ordered Ta0.75Nb0.25Ni2 (space group P3m1, No. 156) / LAK (remark: doubtful: it includes the strain energy of another functional's geometry) / formation enthalpy: -0.08 eV/atom
ordered NbS0.75Se1.25 (space group P3m1, No. 156) / PBE+D3(BJ) / atomic volume: 19.7 Å³/atom
Ta3SbO10 (space group Pm) / MACE-MPA-0+D3(BJ) (machine-learned potential) / lowest zone-center optical phonon frequency (negative if imaginary): 15.48 1/cm
TaW2MoS8 (space group P3m1, No. 156) / GFN1-xTB (tight binding) / DOS within ~0.4 eV of E_F: 0.237 states/eV per atom
ScBi2FeO6 (space group R3, No. 146), -1% biaxial strain in the (0001) plane / DFT-PBEsol / atomic volume: 12.8 Å³/atom
Cr3Si-type Mo3Si, -3% biaxial strain in the (110) plane, other dimensions held / DFT-PBE / average nearest-neighbour interatomic distance: 2.468 angstrom / smallest first-neighbour distance of molybdenum: 2.378 angstrom / maximum first-shell bond length around molybdenum: 2.977 angstrom
AlInGa2O6 (space group P-3m1, No. 164) / rSCAN (remark: doubtful: it includes the strain energy of another functional's geometry) / formation enthalpy: -2.19 eV/atom
CuScSe2 (space group I41/amd, No. 141) / DFT-PBE / mass density: 5.557 g/cc / average nearest-neighbour interatomic distance: 2.688 angstrom / lattice constant a: 5.376 angstrom / cell parameter along the c axis: 11.02 angstrom / mean distance d_avg of the 4 nearest atoms from the Cu site: 2.688 angstrom [measured: CuScSe2 (trigonal, P-3): density 5.39 g/cm³ (X-ray)]